crystal, symmetry, system, theory, remark, formation energy [eV]
HfWCN, P3m1, "neutral C vacancy, 36-atom cell, from the pure elements", RPBE, doubtful: it includes the strain energy of another functional's geometry, 2.27
C3NbTaV, P3m1, "neutral Va_V defect, 24-atom host supercell, chemical potentials taken from the elemental phases", GGA-PBE, doubtful: it includes the strain energy of another functional's geometry, 4.29
BiCl2CuS, Cmcm, "neutral Va_S defect, 30-atom host supercell, chemical potentials taken from the elemental phases", PBE+D3(BJ), -, 2.83
CSi, R3m, "neutral Si_C defect, +2% biaxial (111) strain, 54-atom supercell, C-rich conditions", GGA-PBEsol, doubtful, 3.85